First-principles data

BaSr2P2O8 (R-3m), +3% biaxial strain in the (0001) plane by RPBE → hole eff. mass (directional harmonic avg.) 2.314 m_0